Ba⁺ + F + 2e⁻ channel of gas-phase BaF electron ionization; CCSD(T)//ωB97X-D3(BJ) (remark: not checked against measurements); thermochemical threshold energy at 0 K 11.07 eV
process e⁻ + Co(CO)(NO)(PH3) → Co(CO)(PH3)⁻ + NO (DEA, gas phase); ωB97M-V//ωB97X-D3(BJ) (remark: not checked against measurements; spin-contaminated; a ground state's spin is unsure; a structure keeps a stray imaginary mode); thermochemical threshold energy at 0 K 1.65 eV
the gas-phase dissociative ionization e⁻ + Ta(NEtMe) → Ta⁺ + NEtMe + 2 e⁻; r2SCAN-D4//ωB97X-D3(BJ) (remark: not checked against measurements; an atom's spin-orbit lowering may be too small); thermochemical threshold energy at 0 K 10.92 eV
the gas-phase dissociative ionization e⁻ + Zr(NMe2) → Zr⁺ + NMe2 + 2 e⁻; B2GP-PLYP-D3(BJ)//ωB97X-D3(BJ) (remark: not checked against measurements; a ground state's spin is unsure; an atom's spin-orbit lowering may be too small); thermochemical threshold energy at 0 K 10.06 eV
dissociative electron attachment to gas-phase (CF3)2CHOH forming OH⁻ and CF3CHCF3, parent molecule: hexafluoroisopropanol; B2GP-PLYP-D3(BJ)//ωB97X-D3(BJ) (remark: not checked against measurements); thermochemical threshold energy at 0 K 2.22 eV
H-loss channel forming MoO2H⁻ in DEA to gaseous MoO2H2; ωB97M-V//ωB97X-D3(BJ) (remark: not checked against measurements); thermochemical threshold energy at 0 K 0.65 eV
the gas-phase dissociative ionization e⁻ + CFI3 → CI3 + F⁺ + 2 e⁻; ωB97M-V//ωB97X-D3(BJ); thermochemical threshold energy at 0 K 21.71 eV
gas-phase ion-pair formation e⁻ + BMe2(SMe) → BMe(SMe)⁺ + CH3⁻ + e⁻; CCSD(T)//ωB97X-D3(BJ) (remark: not checked against measurements); thermochemical threshold energy at 0 K 10.64 eV
process e⁻ + BH2(PH3) → BH2⁻ + PH3 (DEA, gas phase); CCSD(T)//ωB97X-D3(BJ) (remark: not checked against measurements; a ground state's spin is unsure); thermochemical threshold energy at 0 K 1.20 eV
gas-phase ion-pair formation e⁻ + GeH(NMe2) → Ge(NMe2)⁺ + H⁻ + e⁻; B2GP-PLYP-D3(BJ)//ωB97X-D3(BJ) (remark: not checked against measurements); thermochemical threshold energy at 0 K 8.75 eV
gas-phase dipolar dissociation e⁻ + RuCl2(CO)2 → RuCl2(CO)⁻ + CO⁺ + e⁻; CCSD(T)//ωB97X-D3(BJ) (remark: not checked against measurements); thermochemical threshold energy at 0 K 12.30 eV
gas-phase dissociative electron attachment e⁻ + SnH2(NMe3) → SnH2⁻ + NMe3; r2SCAN-D4//ωB97X-D3(BJ) (remark: not checked against measurements); thermochemical threshold energy at 0 K -0.26 eV
gas-phase dissociative ionization e⁻ + AlMe2(O2CH) → AlMe2 + O2CH⁺ (rearranged) + 2 e⁻; r2SCAN-D4//ωB97X-D3(BJ) (remark: not checked against measurements); thermochemical threshold energy at 0 K 13.46 eV
gas-phase dissociative ionization e⁻ + InMe(OtBu) → InMe⁺ + OtBu + 2 e⁻; B2GP-PLYP-D3(BJ)//ωB97X-D3(BJ) (remark: not checked against measurements); thermochemical threshold energy at 0 K 9.33 eV
gas-phase dissociative electron attachment e⁻ + Mg(OEt) → Mg + OEt⁻; B2GP-PLYP-D3(BJ)//ωB97X-D3(BJ) (remark: not checked against measurements); thermochemical threshold energy at 0 K 0.94 eV
gas-phase dissociative electron attachment e⁻ + GeHEt3 → GeHEt2⁻ + C2H5; ωB97M-V//ωB97X-D3(BJ) (remark: not checked against measurements); thermochemical threshold energy at 0 K 1.87 eV